Calculated properties

compound & case & method & remark & net Mo growth per cycle (200 °C) [atoms/nm²] & net Si growth per cycle (200 °C) [atoms/nm²] \\
\hline
thermal ALD of MoSi$_{2}$ on Mo/Si-terminated tetragonal MoSi$_{2}$(110) from MoF$_{5}$, then SiH$_{3}$N(CH$_{3}$)$_{2}$ & doses: 10 Pa for 2 s then 100 Pa for 10 s, with 5 s purges & a mean-field microkinetic model on optB88-vdW//rev-vdW-DF2 (worse than guessing on published processes) & this model missed its lab check; growth from the precursor alone may be false; some by-products' volatility is assumed; saturation is unsure, as dense layers rebuild the surface; no growth of MoSi2, with solid C favoured; that may be false, as this functional puts deposition too far uphill; the outcome rests on a by-product's vapour pressure, which is very unsure & 0.11 & 0.22 \\